* CsPbTlCl6 in P312, +2% biaxial strain in the (11-20) plane: r2SCAN meta-GGA lattice strain Δd/d0 of the (11-20) planes -2.560 %
* 2H-silicon carbide in P63mc, (11-20) biaxial strain, ε = +1.6%: r2SCAN meta-GGA lattice strain Δd/d0 of the (11-20) planes -0.414 %
* MAX-phase niobium gallium carbide, (11-20) biaxial strain, ε = +2.4%: r2SCAN meta-GGA lattice strain Δd/d0 of the (11-20) planes -1.658 %
* rhombohedral antimony, (11-20) biaxial strain, ε = -1%: r2SCAN meta-GGA lattice strain Δd/d0 of the (11-20) planes 0.536 %
* PtSi4C4Sn in P3m1, +0.5% biaxial strain in the (11-20) plane: r2SCAN meta-GGA lattice strain Δd/d0 of the (11-20) planes -0.295 %
* trigonal SrMoF6 in P312, (11-20) biaxial strain, ε = +1.6%: HSE06 hybrid DFT (remark: doubtful: the cells may differ in a second way, such as a distortion that only some of them made, so their differences needn't come from the stated change) lattice strain Δd/d0 of the (11-20) planes -1.791 %
* trigonal InAl5AsSb5 in P3m1, (11-20) biaxial strain, ε = +3%: HSE06 hybrid DFT lattice strain Δd/d0 of the (11-20) planes -1.580 %
* MgAgCl3 in P-31m, -1.2% biaxial strain in the (11-20) plane: r2SCAN meta-GGA lattice strain Δd/d0 of the (11-20) planes 0.908 %
* NiAs-type barium oxide in P63/mmc, (11-20) biaxial strain, ε = -3%: HSE06 hybrid DFT lattice strain Δd/d0 of the (11-20) planes 2.901 %
* hexagonal tungsten carbide in P-6m2, (11-20) biaxial strain, ε = +3%: r2SCAN meta-GGA lattice strain Δd/d0 of the (11-20) planes -1.427 %
* cinnabar (mercury sulfide) in P3221, (11-20) biaxial strain, ε = +0.8%: r2SCAN+D3(BJ) lattice strain Δd/d0 of the (11-20) planes -0.528 %
* CsAcSe2 in P63/mmc, +1.6% biaxial strain in the (11-20) plane: r2SCAN meta-GGA lattice strain Δd/d0 of the (11-20) planes -1.037 %